r²SCAN+U run on Li3Co2(PO4)(P2O7) (C2), element: Li finished: average Li binding energy = 4.44 eV/atom, V_avg for 100% Li extraction = 4.44 V, volume change upon lithium uptake relative to the lithium-free structure = 4.1 %, energy above the convex hull of competing phases for the host emptied of all lithium = 89 meV per atom, theoretical specific energy as a cathode material for lithium batteries = 876 Wh/kg
r²SCAN run on monoclinic F6LiNiSr (No. 15) finished: average Li binding energy = 5.11 eV/atom, volume change upon lithium uptake relative to the lithium-free structure = 21.5 %, V_avg for 100% Li extraction = 5.11 V, energy above the convex hull of competing phases for the host emptied of all lithium = 6 meV per atom, energy relative to competing phases after complete removal of lithium = 6 meV per atom
r²SCAN+U run on orthorhombic CrGeLiO4 (No. 74), element: Li finished: average Li binding energy = 5.11 eV/atom, V_avg for 100% Li extraction = 5.11 V, volume change upon lithium uptake relative to the lithium-free structure = 3.7 %, energy above the convex hull of competing phases for the host emptied of all lithium = 235 meV per atom, mean Li extraction potential from full to zero Li content = 5.11 V
r²SCAN run on triclinic lithium nickel fluorosulfate (No. 2) finished: average Li binding energy = 5.07 eV/atom, volume change upon lithium uptake relative to the lithium-free structure = 9.9 %, V_avg for 100% Li extraction = 5.07 V, energy above the convex hull of competing phases for the host emptied of all lithium = 75 meV per atom, energy relative to competing phases after complete removal of lithium = 75 meV per atom
r²SCAN+U run on LiCoMnO4 (Imma), element: Li finished: average Li binding energy = 5.10 eV/atom, V_avg for 100% Li extraction = 5.10 V, volume change upon lithium uptake relative to the lithium-free structure = 2.5 %, energy above the convex hull of competing phases for the host emptied of all lithium = 152 meV per atom, maximum strain on full Li extraction = 1.8 %
PBE+U run on Li2Fe2(PO4)(P2O7) (Cm), element: Li finished: average Li binding energy = 4.03 eV/atom, V_avg for 100% Li extraction = 4.03 V, volume change upon lithium uptake relative to the lithium-free structure = 2.1 %
r²SCAN+U run on trirutile-type F6LiV2, element: Li finished: average Li binding energy = 3.25 eV/atom, V_avg for 100% Li extraction = 3.25 V, volume change upon lithium uptake relative to the lithium-free structure = 1.5 %, energy above the convex hull of competing phases for the host emptied of all lithium = 41 meV per atom, mean Li extraction potential from full to zero Li content = 3.25 V
r²SCAN+U run on triclinic LiO5V2 (No. 1), element: Li finished: average Li binding energy = 3.60 eV/atom, V_avg for 100% Li extraction = 3.60 V, volume change upon lithium uptake relative to the lithium-free structure = -2.1 %, energy above the convex hull of competing phases for the host emptied of all lithium = 12 meV per atom, mean Li extraction potential from full to zero Li content = 3.60 V